First-principles data

[SevenNet-0 (machine-learned potential)] Fe3Co2Ni [P-3m1]: lowest Γ-point phonon frequency excluding acoustic modes (imaginary reported as negative) = 91.08 cm^-1
[PET-OMat-S (machine-learned potential)] GeSi2 [P3m1], -3% uniaxial strain along [0001]: lowest Γ-point phonon frequency excluding acoustic modes (imaginary reported as negative) = 69.77 cm^-1
[r2SCAN meta-GGA] SrBa2F6 [P-3m1]: lowest Γ-point phonon frequency excluding acoustic modes (imaginary reported as negative) = 59.86 cm^-1
[DFT (PBE)] Mg2SnSiO6 [R3], uniaxial strain ∥ [0001]: +1.2%: lowest Γ-point phonon frequency excluding acoustic modes (imaginary reported as negative) = 186.5 cm^-1, average high-frequency dielectric constant = 3.572, n_avg (long-wavelength limit, mean over directions) = 1.890, birefringence (ne − no) = -0.105